Task: estimate the DFT-PBE result for GaAl5P6 in C2/m.
Answer: mean separation ⟨d⟩ between phosphorus and its 6 closest neighbors 2.543 Å